We ran harmonic transition-state theory on rev-vdW-DF2 on the elementary step HCOOH* → CHOH* + O* on F-covered Mo(110) with 7.1 preadsorbed F atoms per nm² (1.12 nm² cell) (remark: this method missed its lab check on clean surfaces' barriers; the barrier may be too high, as the path starts above the reactants' lowest state; the layer rearranges into a higher form than its reference, and a lower one may exist; any barrier to entering the layer is left out) and found that its common logarithm of the reaction probability per surface collision from the gas phase at 300 °C, layer blocking not included is 0.0.
We ran harmonic transition-state theory on r2SCAN+rVV10//rev-vdW-DF2 on the reaction Rh(cod)(Cp)* → Rh(cod)* + (Cp)* on Rh(111) precovered with 5.1 H per nm² (1.57 nm² cell, cod: 1,5-cyclooctadiene) (remark: the same calculation in rev-vdW-DF2 missed its lab check on clean surfaces' barriers; the path may rise further; any barrier to entering the layer is left out; only an estimate, as no saddle converged; the slab's lower magnetic state isn't used; may be too fast, as any rise to the separated fragments isn't counted) and found that its common logarithm of the reaction probability per surface collision from the gas phase at 300 °C, layer blocking not included is 0.0.
We ran harmonic transition-state theory on RPBE//rev-vdW-DF2 on the reaction Ni(iPr-amd)2* → Ni(CH3CH(CH2)NC(CH3)NCH(CH3)CH3)(iPr-amd)* + H* on Al/Ni-terminated NiAl(110) precovered with 7.3 CH3 per nm² (1.64 nm² cell, iPr-amd: N,N'-diisopropylacetamidinate) (remark: may be too fast, as any rise to the separated fragments isn't counted) and found that its common logarithm of the reaction probability per surface collision from the gas phase at 300 °C, layer blocking not included is -36.0.
We ran harmonic transition-state theory on optB88-vdW//rev-vdW-DF2 on Me-amd ligand loss from AlH2(Me-amd)* to give AlH2* and Me-amd* on the (111) surface of iridium (Me-amd: N,N'-dimethylacetamidinate) (remark: the same calculation in rev-vdW-DF2 missed its lab check on barriers) and found that its base-10 logarithm of the reactive sticking coefficient at 300 °C is 0.0.
We ran harmonic transition-state theory on RPBE//rev-vdW-DF2 on the elementary step HCN* → CH* + N* on F-covered Ru(0001) with 7.9 preadsorbed F atoms per nm² (1.02 nm² cell) (remark: the layer rearranges into a higher form than its reference, and a lower one may exist; the barrier may be too low, as DFT didn't follow the whole path; any barrier to entering the layer is left out) and found that its common logarithm of the reaction probability per surface collision from the gas phase at 300 °C, layer blocking not included is -9.7.
We ran harmonic transition-state theory on rev-vdW-DF2 on the surface reaction MoF6(ad) → MoF5(ad) + F(ad) on the Si termination of tetragonal MoSi2(112) in the presence of preadsorbed Si (16.9 atoms per nm²) (1.24 nm² cell) (remark: this method missed its lab check on clean surfaces' barriers; the layer has a lower arrangement that the search missed; the surface itself rearranges; counts from the reactant's rearranged layer; only an estimate, as no saddle converged; further bonds break past the saddle) and found that its base-10 logarithm of the reactive sticking coefficient at 300 °C is 0.0.
We ran harmonic transition-state theory on optB88-vdW//rev-vdW-DF2 on the reaction O2* → 2 O* on Ru/Si-terminated CsCl-type RuSi(110) precovered with 13.4 O per nm² (0.97 nm² cell) (remark: the same calculation in rev-vdW-DF2 missed its lab check on clean surfaces' barriers; the layer has a lower arrangement that the search missed; the surface itself rearranges; the layer rearranges into a higher form than its reference, and a lower one may exist; may include a further rebuilding of the surface; the path may rise further; any barrier to entering the layer is left out; only an estimate, as no saddle converged) and found that its common logarithm of the reaction probability per surface collision from the gas phase at 300 °C, layer blocking not included is 0.0.
When the reaction Cu(iPr-amd)* → Cu(CH3CH(CH2)NC(CH3)NCH(CH3)CH3)* + H* on Al-terminated θ-CuAl2(001) precovered with 3.8 CH3 per nm² (1.83 nm² cell, iPr-amd: N,N'-diisopropylacetamidinate) is calculated with harmonic transition-state theory on rev-vdW-DF2 (remark: this method missed its lab check on clean surfaces' barriers; the surface itself rearranges; the search may have missed a lower arrangement of the layer; may be too fast, as any rise to the separated fragments isn't counted), the common logarithm of the reaction probability per surface collision from the gas phase at 300 °C, layer blocking not included is 0.0.